First-principles data

Task: estimate the r²SCAN+rVV10 result for the reaction Ti-O + NH3 → Ti-NH2 + H-O of one molecule with one Ti-O bond in a-TiSi2O6 (molecular precursor state at one 131° Ti–O–Ti bridge selected for a low transition state, bond to be broken 1.82 Å, 4 O on the attacked Ti, 2 Ti on the leaving O) (remark: a learned potential made the glass).
Answer: Bader charge of the attacked Ti 2.32 e, Bader charge of the leaving O -1.11 e, Bader charge of the molecule's N -1.28 e and Bader charge of the transferred H 0.47 e

Q: What does r²SCAN+rVV10 give for the reaction Ti-O + H2 → Ti-H + H-O of one molecule with one Ti-O bond in a-SrTiO3 (product, at a typical 1.74 Å Ti–O bond, attacked Ti bonded to 5 O, leaving O to 1 Ti and 3 Sr at 111°, 127° and 142° to the bond) (remark: a learned potential made the glass; other bonds change too; reducing the cations instead may be far more favourable; the attacked bond doesn't fully break)?
A: The Bader charge of the attacked Ti is 2.27 e, the Bader charge of the leaving O is -1.34 e, the Bader charge of the molecule's attacking H is -0.55 e and the Bader charge of the transferred H is 0.62 e.